Simulation summary

Task: estimate the PBEsol result for Al5GaP2As3Sb in Cm.
Answer: mean atomic volume 23.0 A^3/atom

Q: What does revPBE give for the point defect Sb_{Ta} (site 1 of 2) in LiAgTa2O6 in R3 (1 in 8)?
A: The calculated largest energy gap near the Fermi level is 1.893 eV and the calculated electronic gap between occupied and empty levels is 1.893 eV.

Q: What does PBE give for the point defect Se_{As} in Al4P2AsSb in Pm (1 in 4)?
A: The a-axis length is 7.016 Å, the lattice parameter b is 4.055 Å, the c-axis length is 7.054 Å, the mean distance between the dopant and its 4 nearest neighbours is 2.576 Å and the per-atom volume change ΔV/V_0 is 0.190 %.

Q: What does r²SCAN+D3(BJ) give for In2SeS in Pm?
A: The calculated minimum direct band gap is 1.045 eV.

Task: estimate the PBE result for the (010) facet of Ag2Se (silver selenide) in Cmcm (15.5 Å film).
Answer: calculated energy band gap 0.77 eV
Experimentally, bulk Ag2Se (phase not stated) has a band gap of 0.15 eV (298 K, direct).

Q: What does PBE+D3(BJ) give for the point defect Sb_{Ge} (next to 1 C) in Ge2SiC in P3m1 (1 in 18)?
A: The density of states within about 0.4 eV of the Fermi energy is 0.186 states/eV per atom.

Q: What does PBE give for BAlN2 (100) in Pmn2_1 (4.2 Å film)?
A: The calculated energy band gap is 2.23 eV.

Q: What does PET-MAD-S 1.6 (machine-learned potential) give for B2 WMo (110) (13.5 Å film)?
A: The surface energy γ is 3.23 J/m².